Computed values

DD-PBE0 on HSE06 geometries gives an osmium atom occupying a hafnium lattice site in monoclinic HfO<sub>2</sub> (charge state +2, total spin 1, approximate point group C1) a net spin magnetization summed over all Hf sites of 0.02 electrons, a net spin magnetization summed over all O sites of 0.64 electrons and a net spin magnetization summed over all Os sites of 1.34 electrons.

RPBE + harmonic transition-state theory on rescaled r²SCAN geometries and vibrations predicts that an additional F atom in a-Cu<sub>50</sub>Ta<sub>50</sub> (neglecting quantum-mechanical tunneling, mean for the set of cells) (remark: not checked against measurements; for H in metallic glasses such barriers are mostly above the measured ones; a learned potential made the glass; may be off by several orders of magnitude) has a log10 of the diffusion coefficient in m²/s at 25 °C of -29.5, a log10 of the diffusion coefficient in m²/s at 100 °C of -24.9 and a log10 of the diffusion coefficient in m²/s at 400 °C of -16.8.

RPBE predicts that a C dangling bond (backed by three Si) near the interface of SiO2 on the polar faces of 4H-SiC (model 2) (0.8 Å into the 4H-SiC from interface 2, the C face, (000-1), of 4H-SiC against SiO2, total charge 0, reaction: C• + H2 → C-H + H) (remark: one path at one site in one model; the same calculation in HSE06 missed its lab check) has an E<sub>FS</sub> relative to neutral DB + H<sub>2</sub>(g) of 1.27 eV and a ΔE of reaction, isolated reactants to isolated products of 0.39 eV.

rev-vdW-DF2//r²SCAN+rVV10 predicts that the etch reaction ScF3(s) + 3 iPrOH(g) → Sc(OiPr)3(g) + 3 HF(g) of bulk ScF3 (Pm-3m) (remark: only r2SCAN+rVV10 has a lab check's verdict) has an overall reaction energy per removed atom of 4.79 eV.

PBEsol on HSE06 geometries gives sulfur on a lattice site complexed with hydrogen at an interstitial site in diamond cubic Si (charge 0, spin 1/2, about C3v symmetry, nucleus: Si with 4 Si at 2.36 to 2.37 Å, 5.91 Å from the atom with the most spin, mean of 6 alike) (remark: the cell is far too small for this state; the isotropic part lacks core polarization) an isotropic ²⁹Si hyperfine parameter A<sub>iso</sub> of -14.8 MHz and a ²⁹Si dipolar hyperfine coupling T (A∥ = a<sub>iso</sub> + 2T) of -0.48 MHz.

PBEsol on HSE06 geometries predicts that Al on In's site with added H (charge +1; 1.0 Å into the amorphous HfO2 from the interface; nearest its centre are Al at 1.6 Å, H at 1.6 Å and O at 1.6 Å) in a stack of amorphous HfO<sub>2</sub>/amorphous In<sub>2</sub>O<sub>3</sub> heterostructure (remark: atoms' shifts narrowly missed their lab check; one small model of the interface) has a defect-induced initial-state ΔE<sub>B</sub>(O 1s) for one atom at a distance of 1.6 Å from the defect center of -0.13 eV, a defect-induced initial-state ΔE<sub>B</sub>(O 1s) for one atom at a distance of 1.7 Å from the defect center of 0.35 eV, a defect-induced initial-state ΔE<sub>B</sub>(O 1s) for one atom at a distance of 1.9 Å from the defect center of 1.14 eV, a defect-induced initial-state ΔE<sub>B</sub>(O 1s) for one atom at a distance of 2.1 Å from the defect center of -0.34 eV, a defect-induced initial-state ΔE<sub>B</sub>(O 1s) for one atom at a distance of 2.2 Å from the defect center of 0.21 eV and a defect-induced initial-state ΔE<sub>B</sub>(Hf 4f) for one atom at a distance of 2.3 Å from the defect center of 0.06 eV.

GGA-PBEsol predicts that C at the Σ19 (116)[1-10] symmetric tilt grain boundary in bcc W (one solute atom per 0.62 nm²) (remark: only its sign in r2SCAN was checked against measurements) has an effect of solute on work of separation, per solute atom, Rice-Wang (positive = cohesion-enhancing, negative = embrittling), without solute rearrangement to other surface sites of -0.19 eV.

HSE predicts that a-SnO<sub>2</sub> with interstitial H (mean of the values at the individual sites) (remark: a learned potential made the glass; not checked against measurements) has a lowest single-step proton hopping barrier between O atoms, charge state +1 of 0.61 eV.

HSE predicts that a dangling bond on a Ga atom bonded to three N, with Cl added, near the interface of SiO<sub>2</sub> on the polar orientations of Al<sub>0.25</sub>Ga<sub>0.75</sub>N (within Al<sub>0.25</sub>Ga<sub>0.75</sub>N at 0.6 Å from interface 1, formed by SiO<sub>2</sub> and the metal-polar (0001) surface of Al<sub>0.25</sub>Ga<sub>0.75</sub>N) (remark: one site in one model; the passivant also bonds to other atoms) has a total spin magnetic moment (q = -2) of 0.00 μB, a shortest bond length of the Cl atom, to Ga, charge state -2 of 2.478 Å and an IAO charge of the Cl atom, charge state -2 of -0.15 e.

r²SCAN predicts that a Zn atom (bonded to 5 O; to 4 O without the defect; 3.86 Å from the defect) at an O vacancy (charge +2; the missing O was bonded to 4 In; nearest metals In at 2.3 Å, In at 2.5 Å, In at 2.7 Å, In at 2.8 Å and Zn at 3.1 Å) in In-Zn-O in the amorphous phase (In:Zn at. ratio 1:1) (remark: not checked against measurements; a learned potential made the glass; includes a lasting rearrangement of the glass; without the cell's charged background, about 0.2 eV higher per unit of positive charge; with the core hole its sign may differ) has an initial-state ΔBE(Zn 1s) vs. the Zn mean in the defect-free film of -0.05 eV and a change in the atom's initial-state Zn 1s binding energy on introducing the defect of 0.12 eV.

RPBE//r²SCAN+rVV10 gives the removal of one surface atom as GeCl2(g) on Ge(100) 2×1 with both atoms of every dimer bearing one H, and Cl in place of 6.3 H per nm² (surface unit cell of 1.28 nm²) (remark: not checked against measurements; an upper bound) a ΔE<sub>rem</sub> (minimum over sites found, any ligands supplied by the surface) of 1.76 eV.

rev-vdW-DF2 gives SiH2CH3 adsorbed on Si-terminated CoSi2(111) precovered with 2.7 Me-amd per nm² (1.49 nm² cell, Me-amd: N,N'-dimethylacetamidinate) (remark: an adsorbed state may be short-lived; the layer has a lower arrangement that the search missed) a total net Bader charge summed over the adsorbate atoms of -0.10 e, a ΔΦ<sub>ads</sub> of 0.18 eV and an ω<sub>max</sub> of the adsorbate (harmonic) of 3013 1/cm.